First-principles data

According to r2SCAN+rVV10 with HSE06 band edges, cubic Ag2O(100) contacted by monoclinic NbSe3(001) (remark: this method failed a lab check: a barrier's change between two metals on one substrate) has an n-type Schottky barrier of 0.219 eV and a p-type Schottky barrier of 0.812 eV.
According to r2SCAN+rVV10, trigonal SiTe2(0001) on top of trigonal PtS2(0001) (remark: this method failed a lab check: work of separation) has an ideal work of separation of 0.294 J/m^2.
According to r2SCAN+rVV10, tetragonal NiF2(110) on top of tetragonal HgCdTe2(100) [zincblende (110)] has an ideal work of separation of 0.776 J/m^2, a minimum atom–atom distance between film and substrate of 2.32 Å and an interface dipole of 1.16 eV.
At the r2SCAN+rVV10 level, I4/mmm In(001) on I4/mcm TiSb2(101) shows an ideal work of separation of 1.26 J/m^2, a minimum atom–atom distance between film and substrate of 2.88 Å and a junction contact potential of -0.202 eV.
At the r2SCAN+rVV10 level, β-Mo2N(101) on top of monoclinic GaTe(20-1) shows a minimum atom–atom distance between film and substrate of 2.58 Å and an interface dipole of -0.504 eV.
According to r2SCAN+rVV10 with HSE06 band edges, rhombohedral BaTiO3(11-20) contacted by hexagonal Nb2GaC(0001) (remark: this method failed a lab check: a barrier's change between two metals on one substrate) has an n-type Schottky barrier of 0.233 eV and a p-type Schottky barrier of 3.43 eV.
According to HSE06 with spin–orbit coupling, the ZnCdSe (43.75% Zn)–Hg0.25Zn0.1875Mg0.5625Se heterointerface grown on InP(001) has a CBO (Hg0.25Zn0.1875Mg0.5625Se relative to Zn0.4375Cd0.5625Se) of 0.114 eV, a VBO (Zn0.4375Cd0.5625Se relative to Hg0.25Zn0.1875Mg0.5625Se) of 0.208 eV, a theoretical bandgap of Zn0.4375Cd0.5625Se of 1.68 eV and a theoretical bandgap of Hg0.25Zn0.1875Mg0.5625Se of 2.01 eV.
According to DFT (PBEsol), the (100) surface of BiCuOTe (P4/nmm) has a γ_surf of 0.43 J/m^2.